DFT results

When Li4Co3O8 (space group P4132) is calculated with r²SCAN+U, the largest atomic moment is 0.97 μB, the magnetisation is 0.00 T and the lead of parallel spins over the best other order is -11.3 meV per magnetic atom.
When NiCuLa$_{2}$O$_{6}$ (space group R$\bar{3}$) is calculated with r2SCAN, the largest atomic moment is 0.72 μB, the magnetisation is 0.10 T, the size of the spin polarisation at Fermi level is 100 % and the lead of parallel spins over the best other order is -107 meV per magnetic atom.
We ran r2SCAN on Ni$_{4}$YbB (space group P6/mmm) and found that its largest atomic moment is 0.49 μB, its magnetisation is 0.00 T, its size of the spin polarisation at Fermi level is 0.0 % and its lead of parallel spins over the best other order is -12 meV per magnetic atom.
We ran r2SCAN on V3Cr2OsSi2 (space group C2) and found that its largest atomic moment is 0.91 μB, its magnetisation is 0.08 T and its size of the spin polarisation at Fermi level is 4 %.
We ran r²SCAN+rVV10 on MnAg$_{2}$O$_{2}$ (space group C2/m) and found that its largest atomic moment is 2.97 μB, its magnetisation is 0.00 T, its size of the spin polarisation at Fermi level is 0.0 % and its lead of parallel spins over the best other order is -53 meV per magnetic atom.
We ran r²SCAN+rVV10 on Na2AgGdBr6 (space group C2) (remark: the magnetic order is undecided) and found that its largest atomic moment is 6.97 μB, its magnetisation is 0.28 T and its lead of parallel spins over the best other order is 0.0 meV per magnetic atom.
We ran r²SCAN+U on MoInF$_{4}$ (space group I4$_{1}$md) and found that its largest atomic moment is 1.65 μB, its magnetisation is 0.00 T and its lead of parallel spins over the best other order is -25 meV per magnetic atom.
When alpha-MoCl3 (space group C2/m) is calculated with r2SCAN, the largest atomic moment is 1.99 μB, the magnetisation is 0.00 T and the lead of parallel spins over the best other order is -55 meV per magnetic atom.